Simulation summary

Formula, Symmetry, Case, Theory, Result
hexagonal Li1 Mg6, P6₃/m, spin-orbit: if heavy, r²SCAN, "Allen-Dynes logarithmic average frequency ωln (r2SCAN, any SOC correction included) 21.5 meV; λ⟨ω²⟩ (r2SCAN, with any SOC correction) 138 meV²"
orthorhombic Cs1 Cu2 Se4 Ta1, Ama2, -, HSE06, theoretical bandgap energy 2.74 eV